Computed values

## cadmium cyanamide in R-3m, No. 166, molybdenum substituting for cadmium, 1 in 8
HSE06 hybrid DFT results
remark: doubtful: the moment doesn't fit the electron count, so bands are partly filled on this k-mesh
computed widest band gap in the vicinity of the Fermi level: 2.452 eV
computed E_gap (HOMO-LUMO): 0.000 eV
total magnetization of the cell: 2.748 μB
max. atomic spin moment ms: 2.376 μB

## RbCaSb (rubidium calcium antimonide), film with its surfaces parallel to the (100) planes, about 11 Å thick, with Mg for the outermost Ca
GGA-PBEsol results
computed Eg: 0.94 eV

## NpSi (neptunium silicide) in Cmcm, No. 63, (001)-oriented surface, 17.0 Å film
HSE06 hybrid DFT results
electron work function: 3.97 eV

## V2AuS4 (vanadium gold sulfide) in Imm2, No. 44
GGA-PBEsol results
DOS within ~0.2 eV of EF: 0.672 states/eV per atom